Simulation summary

rhombohedral bismuth telluride [R-3m], Ta_Bi center by r²SCAN+rVV10 (remark: the spin is unsure) -> number of unpaired electrons per defect of charge +2 0.0, number of unpaired electrons per defect of charge +1 1, number of unpaired electrons per defect of charge 0 2, Ta site-projected magnetic moment inside the PAW augmentation sphere, defect charge +1 0.67 μ_B, Ta site-projected magnetic moment inside the PAW augmentation sphere, defect charge 0 1.16 μ_B
the aqueous cleavage of the Si-C bond of SiF3-CH2NH2 (a cluster model of a low-k film, as made or after a plasma) by water, 3 further explicit waters, in pure water, associative path by B3LYP-D4/C-PCM (remark: this method missed its lab check) -> Gibbs free energy rise ΔG (25 °C, between the two barrier-defining points of ωB97M-V) 151.1 kJ mol⁻¹
gaseous GaC11H29OSi2, the monomer of Ga2(CH2SiMe3)4(OiPr)2 (CH2SiMe3 has SMILES C[Si](C)(C)[CH2-]), from the crystal with space group P-1, 2 formula units per primitive cell, hypothetical packing copied from the In analogue by rev-vdW-DF2 -> net dipole moment 1.70 D
single-layer MoS2 nanosheet, one impact of a neutral 25 eV Ne atom, normal incidence, impact line 1.44 Å from one top S atom and 1.89 Å from another top S atom, slab at 0 K, at peak force on the projectile by r²SCAN molecular dynamics (remark: one trajectory, not a mean) -> total force on the impinging particle 12.2 eV/Å, rNN(projectile–S) 1.67 Å, projectile position along the inward surface normal, with the highest host atom as zero -0.59 Å, kinetic energy of the projectile 16.73 eV
In-Ga-Zn oxide (amorphous, 1:2:1 metal atomic ratio), Zn atom (bonded to 4 O; 3.66 Å from the defect) at interstitial H (charge +1; as a hydroxyl; nearest metals Ga at 2.5 Å, Zn at 2.5 Å, Zn at 2.6 Å, In at 2.8 Å and Ga at 3.0 Å) by r2SCAN (remark: not checked against measurements; a learned potential made the glass; without the cell's charged background, about 0.2 eV higher per unit of positive charge; with the core hole its sign may differ) -> initial-state Zn 1s core-level binding energy shift relative to the Zn average in the defect-free film -0.46 eV, initial-state chemical shift of the Zn 1s XPS binding energy from the same atom's defect-free value 0.00 eV
2H-WS2:Mo (P63/mmc, [Mo] = 7.7×10²⁰ cm⁻³, 4.17% of W sites), neutral dopants periodically arranged in the layered bulk, cell fixed to the undoped r2SCAN+rVV10 one, spin-orbit interaction omitted by r²SCAN on r²SCAN+rVV10 geometries (remark: not checked against measurements) -> energy of the conduction valley at 0.25 along K→H above the CBM, undoped host 0.168 eV, doping-induced change in the separation from the CB minimum of the conduction valley at 0.25 of the way from K to H 0.006 eV
bromellite (beryllium oxide), (Li_Be + H_i) complex, ground-state structure at each charge state q by HSE06 (remark: not checked against measurements) -> (+1/0) charge transition level above the VBM at -1.5% hydrostatic volume change 0.136 eV, (+1/0) charge transition level above the VBM at +1.5% hydrostatic volume change 0.140 eV, defect level E(+1/0) − Ev, (001) biaxial strain of -2% 0.239 eV, defect level E(+1/0) − Ev, (001) biaxial strain of +2% 0.012 eV, defect level E(+1/0) − Ev in the most stable orientation, uniaxially stressed along [100] to -1% strain 0.160 eV, defect level E(+1/0) − Ev in the most stable orientation, uniaxially stressed along [100] to +1% strain 0.107 eV
vacuum-separated Hf0.5Zr0.5O2 (001) slab containing 6 cation planes and constructed from the antipolar orthorhombic structure (space group Pbca), orientation referred to a 10.0 × 5.2 × 5.1 Å cell, alternate Hf and Zr planes, clean slab, 2 La replacing Hf and 1 O vacancy per 53 Å² lateral cell, dopants in the second cation plane by LDA on r²SCAN+rVV10 geometries (remark: the same calculation in r2SCAN+rVV10 missed its lab check; the doped film is only metastable with the dopants in the middle) -> energy of segregation from the slab's innermost layers (negative when energetically favourable) -0.661 eV per La
LiF(100), reaction Li* + F* + iPrOH(g) → Li vacancy + Li(OiPr)(g) + HF(g) at a top Li atom (originally bonded to 5 F), 1.18 nm² cell by r²SCAN+rVV10 (remark: this method missed its lab check on which materials etch) -> overall reaction energy per removed atom 4.89 eV
Ge atom occupying an Ru site in amorphous Ru50Zr50, site-averaged by PBEsol on r²SCAN geometries (remark: not checked against measurements; a learned potential made the glass) -> substitutional defect formation energy (bulk Ge and bulk Ru reservoirs) -0.96 eV
beta-gallium(III) oxide, Ir_Ga center, charge +1, spin 1/2, on the Ga site with 6 O at a mean 2.00 Å, about Cs symmetry, nucleus: Ga with 4 O at 1.82 to 1.88 Å, 3.37 Å from the atom with the most spin, mean of 2 alike by r²SCAN on HSE06 geometries (remark: the isotropic part lacks core polarization; in a test radical the isotropic part was over 25% off the all-electron value) -> Fermi contact term for ⁶⁹Ga -19.7 MHz, ⁶⁹Ga anisotropic hyperfine parameter b (A∥ = a + 2b) -0.52 MHz
In-Ga-Zn oxide (amorphous, 5:1:3 metal atomic ratio), O atom (bonded to 1 In and 2 Ga at 1.86 to 2.18 Å), non-defective cell, melt-quench realization 6 by LAK on r²SCAN geometries (remark: such values missed their lab check; a learned potential made the glass; the sign means little, as η is near 1) -> nuclear quadrupole coupling constant C_Q of ¹⁷O -4.53 MHz
aluminum nitride, (Ga_Al + Si_Al) complex, charge -1, Cs symmetry, local vibrational mode: the only one, mainly a stretch of N-Si by PBEsol at r²SCAN's lattice -> harmonic frequency calculated in the 72-atom host supercell with one k-point 948 1/cm
tantalum hemicarbide [P-3m1], Au interstitial migration by r2SCAN -> Bader charge on Au in the most stable configuration -1.74 e, m_Au, lowest-energy state 0 μ_B, relaxation volume in the lowest-energy state 22.6 Å3, closest Au-Ta contact in the lowest-energy structure 2.37 Å
EtCOOH adsorbed on bare monoclinic ZrO2(-111), coverage 0.75 per nm², intact by r²SCAN+rVV10 (remark: at best metastable, as a reacted form is lower in r2SCAN+rVV10; a bond of the surface opens) -> surface preparation energy (distortion to the adsorption geometry) 1.57 eV, E_def(adsorbate) 2.49 eV, interaction energy of adsorbate and substrate frozen in their adsorbed geometries -5.96 eV, E_ads,nl (nonlocal dispersion part of the adsorption energy) -0.38 eV
In-Ga-Zn oxide (amorphous, 1:4:1 metal atomic ratio), O atom (bonded to 3 Ga; to 4 Ga without the defect; 3.64 Å from the defect) at an O vacancy (charge +2; the missing O was bonded to 2 Ga and 1 Zn; nearest metals Ga at 1.6 Å, Ga at 2.4 Å, Zn at 2.7 Å, Ga at 3.0 Å and Ga at 3.5 Å) by r2SCAN (remark: not checked against measurements; a learned potential made the glass; includes a lasting rearrangement of the glass; without the cell's charged background, about 0.2 eV higher per unit of positive charge; with the core hole its sign may differ) -> initial-state O 1s core-level binding energy shift relative to the O average in the defect-free film 0.94 eV, initial-state chemical shift of the O 1s XPS binding energy from the same atom's defect-free value 0.17 eV